Crystal, Case, Theory, Remark, Result
B-for-Si substitution at the (113) twin interface in TiSi2 with the C54 structure, "Si-site substitution at a distance of 1.2 Å from the boundary plane, 0.72 nm² per solute atom, lattice parameters ordered a < b < c", r²SCAN, not checked against measurements; the solute relaxes over 1 Å off that site, E_seg relative to a substitutional site in bulk TiSi2 (negative if bound) -1.70 eV
S substituting for Ti at the coherent interface of C54 TiSi2(001) with O-terminated α-quartz SiO2(0001), "substituting on the most open Ti site, one solute atom per 0.59 nm², matched at 1:1 surface cells, rotated by 0.1°, SiO2 strained by -2.9% and -3.4%, with a the shortest axis and c the longest", r²SCAN, "not checked against measurements; an idealized interface, with no sites tried inside the SiO2; a lower, rearranged form isn't counted; the solute relaxes over 1 Å off that site", E_seg relative to a substitutional site in bulk TiSi2 (negative if bound) -2.64 eV
S substituting for Si at the coincidence interface of C54 TiSi2(001) with Ru(0001), "one solute atom per 0.79 nm², matched at 1:3 surface cells, rotated by 29.9°, Ru strained by 2% and 1.4%, with a the shortest axis and c the longest", RPBE, "not checked against measurements; an idealized interface, with no sites tried inside the Ru", energy of the solute at its most stable segregation site minus that on a substitutional site in bulk TiSi2 -0.19 eV
As substituting for Si at the coincidence interface of C54 TiSi2(001) with Ti-terminated TiN(111), "substituting for Si 1.1 Å from the interface plane, one solute atom per 1.38 nm², matched at 7:19 surface cells, rotated by 4.2°, TiN strained by -3.1% and -3.6%, with a the shortest axis and c the longest", r²SCAN, "not checked against measurements; an idealized interface, with no sites tried inside the TiN; may not be fully relaxed; the host has moments that may be an artifact; the interface was relaxed in a higher electronic state", E_seg relative to a substitutional site in bulk TiSi2 (negative if bound) -0.30 eV
Ti substituting for Si at the coincidence interface of C54 TiSi2(001) with Si-terminated 3C-SiC(111), "substituting for Si 3.3 Å from the interface plane, one antisite atom per 0.59 nm², matched at 3:7 surface cells, rotated by 10.7°, SiC strained by 1.6% and 1%, with a the shortest axis and c the longest", r²SCAN, "not checked against measurements; an idealized interface, with no sites tried inside the SiC", E_seg relative to a substitutional site in bulk TiSi2 (negative if bound) -1.14 eV
S substituting for Ti at the coincidence interface of C54 TiSi2(001) with bcc Ta(110), "substituting for Ti 0.5 Å from the interface plane, one solute atom per 1.18 nm², matched at 6:15 surface cells, rotated by 10.7°, Ta strained by 1.6% and 0.2%, with a the shortest axis and c the longest", r²SCAN, "not checked against measurements; an idealized interface, with no sites tried inside the Ta; the solute relaxes over 1 Å off that site", E_seg relative to a substitutional site in bulk TiSi2 (negative if bound) -2.86 eV
Al substituting for Ti at the coincidence interface of C54 TiSi2(001) with two sheets of graphene, "substituting on the most open Ti site, one solute atom per 0.59 nm², matched at 1:4 surface cells, rotated by 0.1°, graphene strained by -2.8% and -3.4%, with a the shortest axis and c the longest", r2SCAN+rVV10, "not checked against measurements; an idealized interface, with no sites tried inside the graphene", E_seg relative to a substitutional site in bulk TiSi2 (negative if bound) -1.48 eV
Cl substituting for Ti at the metastable form of the coincidence interface of C54 TiSi2(001) with N-terminated wurtzite AlN(000-1), "substituting for Ti 0.9 Å from the interface plane, one solute atom per 0.79 nm², matched at 4:9 surface cells, rotated by 0.1°, AlN strained by 2.5% and 1.9%, with a the shortest axis and c the longest", r²SCAN, "not checked against measurements; an idealized interface, with no sites tried inside the AlN; the clean interface may be only metastable; the solute relaxes over 1 Å off that site", E_seg relative to a substitutional site in bulk TiSi2 (negative if bound) -4.13 eV